Calculated properties

At the HSE06 hybrid DFT level, the (10-11) surface of BaMg2P2O8 (P-3) (8.0 Å film) shows an electron affinity χ of 1.40 eV. According to r2SCAN meta-GGA, neutral V_Al (next to 2 Al, 2 Cu, 4 Pt and 2 Ti) in Al2CuPt2Ti (P2/m, monoclinic) (supercell of 36 atoms) has an electronic DOS in a window of about ±0.4 eV centered on the Fermi energy of 0.491 states/eV per atom. At the r2SCAN meta-GGA level, AlGa2Si3P3 (Cm) shows a V/N of 20.3 Å³/atom. At the r2SCAN meta-GGA level, neutral V_Pd (site 3 of 5) in Ag3Pd12Rh (P4/mmm, tetragonal) (vs. pure elements, 32 atoms/cell) shows a defect formation enthalpy ΔHf of 1.23 eV. At the HSE06 hybrid DFT level, PtRh2(100) surface (Pnma, orthorhombic) (t_film = 10.8 Å) shows an electronic DOS in a window of about ±0.2 eV centered on the Fermi energy of 0.879 states/eV per atom. At the r2SCAN meta-GGA level, Mg_Mn in Al3MnLa (R-3m, rhombohedral) (1 in every 7 substituted) (remark: doubtful: the average over energy may be far from the value at the Fermi level itself, and can even change the other way) shows an electronic DOS in a window of about ±0.4 eV centered on the Fermi energy of 0.305 states/eV per atom. According to DFT (PBEsol), a (100) film of CaMg2Cu4 (about 13 Å thick (on the ordered crystal's own axes)) has a cell parameter a of 5.351 Å, a cell length b of 6.569 Å, a mean NN distance of 2.534 Å and a thickness d from the bottommost to the topmost atom of 11.94 Å. According to HISS+SOC, MgBaS2 (Pnma, orthorhombic) has a theoretical electronic band gap of 3.77 eV.